HSE predicts that the O–O complex (O_i–O_i) in quartz (silicon(IV) oxide) [P3_221] (charge +1, spin 1/2, about C2 symmetry, nucleus: Si with 4 O at 1.60 to 1.64 Å, 2.75 Å from the atom with the most spin, mean of 2 alike) has a net unpaired spin inside the atomic Voronoi polyhedron of 0.000 electrons.
PBEsol on HSE06 geometries predicts that the Zn–Cu complex (Zn_Si–Cu_i) in elemental silicon (Si) (charge +1, spin 1, about C3v symmetry, nucleus: Si with 4 Si at 2.35 Å, 3.83 Å from the atom with the most spin, mean of 3 alike) (remark: the ground state is unsure; probably depends on the cell's size) has a net unpaired spin inside the atomic Voronoi polyhedron of 0.026 electrons.
r²SCAN on HSE06 geometries predicts that substitutional Pt on the Si site in β-trisilicon tetranitride [P6_3/m] (charge -1, spin 1/2, about C1 symmetry, nucleus: Si with 4 N at 1.65 to 1.75 Å, 3.09 Å from the atom with the most spin) has a net unpaired spin inside the atomic Voronoi polyhedron of 0.002 electrons.
DD-PBE0 on HSE06 geometries predicts that the N–vacancy complex (N_As–v_As) in gallium monoarsenide (GaAs) (charge 0, spin 1/2, about C1 symmetry, nucleus: Ga with 4 As at 2.45 to 2.46 Å, 4.09 Å from the atom with the most spin) (remark: this charge is never the stable one) has a net unpaired spin inside the atomic Voronoi polyhedron of 0.022 electrons.